Simulation summary

With rev-vdW-DF2, we obtain for CCTBA adsorbate on a pristine platinum(111) surface (coverage 0.94 per nm², reacted: split into Co2C12H9O6 (on Pt) and H (on Pt), 2 Co-C and 1 C-H bonds opened) (remark: the same calculation in r2SCAN+rVV10 missed its lab check; other products may be lower) a reactive adsorption energy from the gas (negative if exothermic) of -5.21 eV.
With RPBE-D3//r2SCAN+rVV10, we obtain for GeCl4(ads) on bare monoclinic-phase HfO2(-111) (coverage 0.76 per nm², reacted: split into GeCl3 (on Hf and O) and Cl (on Hf), 1 Ge-Cl bond opened) (remark: not checked against measurements; other products may be lower) a reactive adsorption energy from the gas (negative if exothermic) of -1.74 eV.
Calculations on triethylgallium adsorbed on clean Pd(111) (coverage 0.95 per nm², reacted: split into GaC2H5 (on Pd) and 2 × C2H5 (on Pd), 2 Ga-C bonds opened) with vdW-DF2 (remark: the same calculation in r2SCAN+rVV10 missed its lab check; other products may be lower) yield a reactive adsorption energy from the gas (negative if exothermic) of -2.44 eV.
Calculations on SiMe3(NHSiMe3) adsorbed on bare wurtzite ZnO(10-10) (coverage 0.54 per nm², reacted: split into Si2C5H16N (on O and Zn) and CH3 (on Zn), 1 Si-C bond opened) with rev-vdW-DF2//r2SCAN+rVV10 (remark: not checked against measurements; other products may be lower) yield a reactive adsorption energy from the gas (negative if exothermic) of -2.30 eV.